DFT results

With a collision-limit estimate on PBE0-D3(BJ), we obtain for the gas-phase reaction Ga(NH2)2(NMe2) → Ga(NH2)(NMe2) + NH2 (remark: not checked against measurements) a log10 of an upper bound on the high-pressure rate constant in s⁻¹ (200 °C) of -21.2, a log10 of an upper bound on the high-pressure rate constant in s⁻¹ (300 °C) of -14.3 and a log10 of an upper bound on the high-pressure rate constant in s⁻¹ (400 °C) of -9.4.
Calculations on an O atom (bonded to 4 In; 2.94 Å from the defect) at an O vacancy (charge 0; the missing O was bonded to 2 In and 2 Ga; nearest metals Ga at 1.8 Å, In at 1.9 Å, Ga at 2.2 Å, In at 2.7 Å and Ga at 3.3 Å) in amorphous indium gallium oxide with an atomic In:Ga ratio of 3:1 with HSE06 on r2SCAN geometries (remark: such values missed their lab check; a learned potential made the glass; it may ionize in a larger cell) yield a quadrupole coupling C_Q of ¹⁷O of 1.72 MHz.
With r2SCAN+rVV10//rev-vdW-DF2, we obtain for Al(CH₂CHCH₂)I₂* dissociation to Al(CH₂CHCH₂)I* + I* on the NiAl(110) surface exposing both Al and Ni (remark: this method puts whole depositions too far uphill; a bond is so stretched that an adsorbate may be little more than its pieces) a reaction energy (each species adsorbed separately) of -0.11 eV.
With PBEsol (partly with r2SCAN force constants) + T-matrix and Boltzmann transport, we obtain for a Ga substitutional on Si in 4H-SiC (No. 186) (4H, hex. Si site, net charge -1, excl. free-carrier scattering, orientation avg.) (remark: the same calculation in r2SCAN missed its lab check on dopants that give free carriers; the defect's scattering is probably a little low; from a small supercell, whose images affect the defect strongly) a lattice thermal conductivity at 300 K (1e17 defects/cm³) of 424 W/(m K), a lattice thermal conductivity at 300 K (1e18 defects/cm³) of 411 W/(m K), a lattice thermal conductivity at 300 K (1e19 defects/cm³) of 343 W/(m K), a lattice thermal conductivity at 300 K (1e20 defects/cm³) of 204 W/(m K) and a lattice thermal conductivity at 300 K (1e21 defects/cm³) of 90.7 W/(m K).
Calculations on an Au substitutional on Sc in Al₃Sc (No. 221) (element-rich limits at μi = μi(pure element) or where a vacancy formation energy reaches zero, other compounds neglected) with RPBE on r2SCAN geometries (remark: not checked against measurements) yield a solution energy (Al-rich, Au from bulk Au) of 0.45 eV and a solution energy (Sc-rich, Au from bulk Au) of 2.19 eV.
Calculations on the gas-phase dissociative ionization e⁻ + FeI(CO) → FeI + CO⁺ + 2 e⁻ with B2GP-PLYP-D3(BJ)//ωB97X-D3(BJ) (remark: not checked against measurements; a ground state's spin is unsure) yield a thermochemical threshold energy at 0 K of 16.00 eV.
Calculations on Ge–Ge oxidation in Ge(GeH₃)₂F–GeH₃ (Ge cluster model) by HO₂⁻(aq) (explicit solvation by 3 extra waters, 1 molar etchant, oxidation in more than one elementary step) with ωB97M-V/C-PCM//B3LYP-D4 (remark: this method missed its lab check; the change with temperature is unreliable; ωB97M-V's barriers for Ge and SiGe are far above those from measured etch rates) yield a log10 of the Eyring rate per bond in s⁻¹ (80 °C, 1 mol/L of etchant) of 0.3.
Calculations on BCl₃ on Si₀.₅Ge₀.₅(100) where every dimer has OH on its Si atom and H on its Ge atom, these alternating sides along the row (non-dissociative adsorption, θ = 0.82 nm⁻²) with r2SCAN+rVV10 (remark: one random arrangement of the alloy) yield a shortest bond from adsorbate B to surface O of 1.54 Å, a shortest hydrogen bond (O-H···Cl, from the surface's H to the acceptor) of 2.41 Å and a largest change in B-Cl bond length on adsorption of 0.117 Å.
Calculations on interstitial H in WO3 (P21/c) (with the pure elements as reservoirs) with hybrid DFT (HSE06) (remark: a lower state may be missing; not checked against measurements) yield a formation energy with Fermi level in mid gap of -1.72 eV, a most stable charge with Fermi level in mid gap of 1 e, a formation energy with Fermi level at valence band top (charge +1) of -3.27 eV and a formation energy with Fermi level at valence band top (charge 0) of -0.33 eV.
With r2SCAN+rVV10, we obtain for hexafluorobutadiene adsorbed on bare cubic TaN(100), distorted (non-dissociative adsorption, θ = 0.65 nm⁻²) (remark: this method missed its lab check; the thin slab distorts; the surface is metastable, as it has a lower form; at best metastable, as a reacted form is lower in r2SCAN+rVV10) an adsorption energy (negative if bound) of -3.45 eV.
With r2SCAN+rVV10, we obtain for the added Co atom (originally bonded to 4 Cl) carrying 2 CH3 (the surface has 2 Cl fewer) on CoCl₂(101̄4) plus one CoCl₂ unit (A = 1.49 nm² per surface cell) (remark: another spin state is close in energy) a Bader charge of the Co atom of 0.76 e, a total Bader charge of the ligands of -0.36 e, an outward displacement of the Co atom of -0.05 Å, a length of the Co atom's shortest bond to the surface of 2.29 Å and a number of the Co atom's remaining bonds to the surface of 2.
Calculations on the reaction Al-O + H2O → Al-OH + H-O of one molecule with one Al-O bond in a-MgAl₂O₄ (for cleavage of an individual 1.84 Å Al–O bond chosen for a low-lying transition state, target Al bearing 5 O, departing O shared by 2 Al and 1 Mg at 94° and 141° to that bond) with PBE0-D3(BJ) on r2SCAN+rVV10 geometries (remark: barely checked against measurements; a learned potential made the glass; other bonds change too; probably about 0.2 eV too low, to judge by coupled cluster on molecules; the search is unsure in glasses with a metal; leaves out any barrier to the bond's final parting) yield a transition-state energy (relative to the free gas and the empty glass) of -0.08 eV.
With HSE06 + Boltzmann transport with a constant mean free path, we obtain for Ta₂Si (No. 140) (structure optimized with r2SCAN) (remark: the same calculation in r2SCAN missed its lab check) an apparent carrier density from the size of the mean Hall coefficient at 295 K of 5.77 ×10²² cm⁻³ and a Hall mobility at 295 K per nm of mean free path of 0.655 cm²/(V s).
Calculations on an isolated H adatom on single-layer WSe₂ with DFT (PBEsol) (remark: the same calculation in r2SCAN+rVV10 missed its lab check on barriers) yield a hopping diffusion barrier in the easiest direction of 1.241 eV.
Calculations on CHC on O/Ru(0001) at an O precoverage of 11.8 atoms/nm² (lateral cell area: 1.02 nm²) with r2SCAN+rVV10//rev-vdW-DF2 (remark: the same calculation in rev-vdW-DF2 missed its lab check on clean surfaces) yield a formation energy (against CH4(g) and H2(g)) of 3.77 eV and a change in adsorption energy from the clean surface (positive if weaker) of 1.78 eV.
Calculations on a surface O atom (bonded to 3 Al, and to Si of the adsorbate; level with the adsorbate-free surface's top heavy atom) beside reacted trisilylamine (split into H8NSi3 (on Al and O) and H (on Al)) on pristine α-Al₂O₃(0001) (surface coverage 0.73 nm⁻²) with HSE06 ΔSCF on r2SCAN+rVV10 geometries (remark: its lab check passed, but had no case like this; other products may be lower) yield a core-level O 1s binding energy (from the vacuum level of the adsorbate-free surface, calibrated to one measured line) of 535.57 eV and a core-level O 1s binding-energy shift (relative to the substrate's own line) of 0.33 eV.
With hybrid DFT (HSE06), we obtain for N vacancy close to the GaN(0001)/Al₂O₃ interface (4.1 Å deep in GaN from interface 1, the Ga-polar (0001) face of GaN in contact with Al₂O₃, 4-fold Ga coordinated) (remark: one site in one model; this method missed its lab check) an isotropic Ga-69 hyperfine coupling of the atom with the most spin (charge state +2) of 80.9 MHz.
Calculations on an O atom (neighbours Ga at 1.87 Å (which has 4 O), Zn at 2.09 Å (3 O), In at 2.09 Å (6 O); 3.26 Å from the defect) at an O vacancy (charge 0; the missing O was bonded to 2 Ga and 1 Zn; nearest metals Ga at 2.3 Å, Zn at 2.7 Å, Ga at 3.1 Å, Ga at 3.2 Å and Zn at 3.5 Å) in amorphous InGaZnO₄ (1 eV broadening, energies calibrated against the measured ZnO peak) with r2SCAN with a full core hole (remark: not checked against measurements; a learned potential made the glass; includes a lasting rearrangement of the glass) yield a peak cross-section of the O K-edge absorption (1st of 2 peaks) of 1.39 Mb and a peak cross-section of the O K-edge absorption (2nd of 2 peaks) of 0.80 Mb.
With harmonic transition-state theory on optB88-vdW//rev-vdW-DF2, we obtain for the reaction RuCl2(CO)3* + SiCl3* → RuCl(CO)3* + SiCl4* on Ru/Si-terminated CsCl-type RuSi(110) (remark: the same calculation in rev-vdW-DF2 missed its lab check on barriers; only an estimate, as no saddle converged; further bonds break past the saddle) a log10 of the forward rate constant in s⁻¹ (200 °C, per site at unit coverages) of 4.5, a log10 of the forward rate constant in s⁻¹ (300 °C, per site at unit coverages) of 6.1, a log10 of the forward rate constant in s⁻¹ (400 °C, per site at unit coverages) of 7.3 and a log10 of the backward rate constant in s⁻¹ (300 °C, per site at unit coverages) of 13.1.
Calculations on a Sn substitutional on Zn in ZnTe (growth conditions chosen to minimise the dopant's formation energy, chemical potentials of 0 eV (Sn) and -0.51 eV (Zn) referenced to the elements) with r2SCAN+rVV10 with HSE06 band edges (remark: not checked against measurements) yield a formation energy with Fermi level at valence band top (charge +2) of -0.17 eV, a formation energy with Fermi level at valence band top (charge +1) of 0.47 eV, a formation energy with Fermi level at valence band top (charge 0) of 1.51 eV, a formation energy with Fermi level at valence band top (charge -1) of 3.92 eV, a formation energy with Fermi level at valence band top (charge -2) of 6.14 eV and a formation energy with Fermi level in mid gap of 1.51 eV.
With hybrid DFT (HSE06), we obtain for near-interface N vacancy in Si₃N₄/Si(001) (site in the amorphous Si₃N₄ film, 2.4 Å off interface 1, CN = 3 (Si)) (remark: one site in one model; includes a wider rearrangement of the stack; not converged with the cell's size; this method missed its lab check) a transition level above valence band of Si (+1/-1) of 0.91 eV, a transition level below conduction band of Si (+1/-1) of 0.21 eV, a transition level above valence band of amorphous Si3N4 (+1/-1) of 2.37 eV and a transition level below conduction band of amorphous Si3N4 (+1/-1) of 2.08 eV.
With r2SCAN-D4//ωB97X-D3(BJ), we obtain for the gas-phase ion-pair formation e⁻ + SnH3Et → SnH2Et⁺ + H⁻ + e⁻ (remark: not checked against measurements) a thermochemical threshold energy at 0 K of 9.52 eV.
With transition-state theory on rev-vdW-DF2//r2SCAN+rVV10, we obtain for bis(ethylcyclopentadienyl)ruthenium adsorbed on a full inhibitor layer of 2,2,6,6-tetramethyl-3,5-heptanedione (enol) (bound by Hthd + NH2* → C11H19O2* + NH3; 1.7 per nm²), less one molecule per cell, on a-Si₃N₄ with 4.3 NH₂/nm² and 4.3 NH/nm² (1.16 nm² periodic slab, gas held at 10 Pa) (remark: not checked against measurements; crowded by its periodic images; one patch of a glass that a learned potential made; the reference layer relaxed to a lower form; the slab has a lower form; with estimated vibrations) a log10 of the equilibrium fractional coverage by the intact molecule, ignoring reactions (250 °C) of -6.4.
With DD-RSH-CAM, we obtain for a W substitutional on In in InP a highest stable charge of 1 e and a lowest stable charge of 0.00 e.
Calculations on Ti2GaC MAX phase (P63/mmc) (r2SCAN structure) with PBEsol + Boltzmann transport with a constant mean free path (remark: not checked against measurements) yield a transverse orbital magnetoresistance Δρ/ρ (averaged over three axes, with field times mean free path at 100 T nm) of 1.8 %, a transverse orbital magnetoresistance Δρ/ρ (averaged over three axes, with field times mean free path at 1000 T nm) of 56 %, a longitudinal orbital magnetoresistance Δρ/ρ (averaged over three axes, with field times mean free path at 100 T nm) of 0.47 % and a longitudinal orbital magnetoresistance Δρ/ρ (averaged over three axes, with field times mean free path at 1000 T nm) of 8.2 %.
With r2SCAN-D4/SMD//B3LYP-D4, we obtain for F⁻-induced rupture of the Si–Si bond in the model silicon cluster SiH₂(SiH₃)-SiH₃ in water with NH₄⁺ present (microsolvated by 3 additional H2O, c(preassociated etchant) = 1 mol/L, associative path) (remark: this method missed its lab check; no saddle was found, so a constrained structure stands in for it; in ωB97M-V/SMD it lies below a neighboring minimum, so is no barrier from that side) a Gibbs energy of the second transition state relative to the separated reactants (Si-Si breaks, 25 °C) of 105.4 kJ/mol.
Calculations on V_O with added N near the a-HfO₂/a-InGa₃Zn₂O₈ interface (in the amorphous InGa₃Zn₂O₈, 0.7 Å away from interface 1) with TASK (remark: one site in one model; the glass itself may hold the carrier; includes a wider rearrangement of the stack; the same calculation in HSE06 missed its lab check) yield a transition level above valence band of amorphous InGa3Zn2O8 (+2/+1) of 1.96 eV and a transition level above valence band of amorphous InGa3Zn2O8 (+1/-1) of 1.78 eV.
With PBE0-D3(BJ), we obtain for the gas-phase reaction Hf(NMe2)3(OiPr) → Hf(NMe2)3(OH) + propene (remark: not checked against measurements) a reaction enthalpy at 298 K of 79.0 kJ/mol and a reaction entropy at 298 K and 1 bar of 188 J/(mol K).
With rev-vdW-DF2, we obtain for the reaction TiCpNCl2* + H* → TiCpNCl* + HCl* on N/Ti-terminated TiN(100) (remark: this method missed its lab check; a lower minimum lies just before the saddle; probably too high; only an estimate, as no saddle converged; a reactant or product has no intact minimum) an activation barrier from the separately adsorbed reactants of 2.14 eV.
With r2SCAN ΔSCF, we obtain for As on Si's site next to Ge on Si's site in α-quartz SiO2 (P3221) (charge -1, atom: As with 4 O at 1.80 to 1.98 Å, part of the defect) (remark: such values missed their lab check) a core-level As 3d binding-energy shift (relative to As on Si's site at charge +1) of -4.87 eV, an initial-state part of the As 3d shift (relative to As on Si's site at charge +1) of -5.10 eV and a final-state (screening) part of the As 3d shift (relative to As on Si's site at charge +1) of 0.23 eV.
With CCSD(T)//PBE0-D3(BJ), we obtain for the gas-phase reaction SiH2F2 → SiHF + HF (remark: not checked against measurements) a reaction enthalpy at 298 K of 341.8 kJ/mol.
Calculations on HCHO adsorbed on W(110) with r2SCAN+rVV10//rev-vdW-DF2 (remark: the same calculation in rev-vdW-DF2 missed its lab check) yield an adsorption energy (negative if bound) of -2.85 eV and a formation energy (against CH4(g), H2O(g) and H2(g)) of -0.24 eV.